According to r2SCAN+rVV10, a vacuum-separated ZrO2 (010) slab containing 6 cation planes and constructed from the non-centrosymmetric orthorhombic structure (space group Pca2_1) (aluminum substituted for zirconium in the outermost cation layer, 2 Al and 1 oxygen vacancy per 54 Å² (2×1) cell, bare surfaces, polar axis along c) (remark: not checked against measurements) has a mean effective coordination number of Al of 4.05, a mean bond length of Al of 1.788 Å, a mean Bader charge of Al of 2.48 e, a shortest distance from Al to Al of 3.23 Å, a shortest distance from Al to O vacancy of 2.15 Å and a mean change in the bond vectors far from the dopants of 0.09 Å.